Simulation summary

When oxygen vacancy in amorphous indium–gallium–zinc oxide (In:Ga:Zn atomic ratio 1:3:6) (154-atom supercell, sample 3) is calculated with HISS + transition-state theory with r2SCAN prefactors (remark: a learned potential made the glass; not checked against measurements), the log10 of the diffusivity's Arrhenius prefactor in cm²/s (charge +2, 100 to 400 °C) is -0.7.
We ran HISS + transition-state theory with r2SCAN prefactors on H interstitial in amorphous In-Ga-O (In:Ga = 3:1) (180-atom supercell, sample 5) (remark: a learned potential made the glass; the activation energy is too high, to judge by measurements) and found that its log10 of the diffusivity's Arrhenius prefactor in cm²/s (charge +1, 100 to 400 °C) is -0.7.
When H_i defect in amorphous In-Sn-Zn oxide, cation ratio In:Sn:Zn = 3:1:2 (145-atom supercell, sample 1) is calculated with HISS + transition-state theory with r2SCAN prefactors (remark: a learned potential made the glass; the activation energy is too high, to judge by measurements on In-Ga-Zn oxides), the log10 of the diffusivity's Arrhenius prefactor in cm²/s (charge +1, 100 to 400 °C) is -2.7.